Computed values

- strontiofluorite (SrF2): Boltzmann equation in r²SCAN relative coherence contribution to the lattice thermal conductivity at 300 K (BTE, r2SCAN) 2 %, isotropic average of the lattice thermal conductivity at 300 K at the r2SCAN level 10.07 W m⁻¹ K⁻¹, lattice thermal conductivity anisotropy ratio κ_max/κ_min at 300 K (BTE, r2SCAN) 1.00, κ_lat along the lowest-conductivity axis (T = 300 K, BTE, r²SCAN) 10.07 W m⁻¹ K⁻¹, mean relative phonon linewidth at 300 K (BTE, r2SCAN) 2.3 %; vs measured: thermal conductivity 0.1 W/(cm K), or 10 W/(m K)
- SmLu (space group Fd-3m): r2SCAN meta-GGA (remark: 4f moments left out) net spin moment 0.0 μB per atom
- RhPo3 (space group Pnma): r²SCAN+D4 net spin moment 0.0 μB per atom
- HfReSi (space group P-62m): r2SCAN meta-GGA calculated electronic band gap 0.0 eV
- Th2GeON (space group P3m1): r2SCAN meta-GGA (remark: the magnetic order is undecided) net spin moment 0.1 μB per atom
- 1212-type TlSr2CaCu2O7: r²SCAN+rVV10 largest principal plasma frequency 3.07 eV, range of the plasma energy ħω_p over all directions (highest minus lowest) 2.54 eV
- K3Au3P2 (space group R-3m): HSE06 hybrid DFT calculated minimum direct band gap 1.71 eV
- CuZn4P3 (space group Cm): HSE06 hybrid DFT calculated electronic band gap 0.6 eV